Simulation summary

HSE06@PBE gives RbZnCO3F in P-6m2, #187 a calculated minimum direct band gap of 2.762 eV.
DD-RSH-CAM predicts that Sb4TeSe3Cl4 in P3m1, #156 (ε_biax = -2.4% in the (0001) plane) has a calculated minimum direct band gap of 1.894 eV.
PBEsol+D3(BJ)+SOC gives Na5NpO6 in C2/m, #12 a calculated minimum direct band gap of 1.080 eV.
BLYP gives Sc3In2N5 in Immm, #71 (ε_biax = +3% in the (100) plane) a calculated minimum direct band gap of 0.844 eV.
WC predicts that MgZn5Te6 in P3m1, #156 has a calculated minimum direct band gap of 1.250 eV.
WC predicts that hafnium germanate in Cmmm, #65 (ε_biax = -3.6% in the (100) plane) has a calculated minimum direct band gap of 1.515 eV.
MN15 gives HfZrTi2O8 in P422, #89 a calculated minimum direct band gap of 6.677 eV.
r²SCAN+rVV10 gives Si2H2Cl4 in P21/c a calculated minimum direct band gap of 4.962 eV.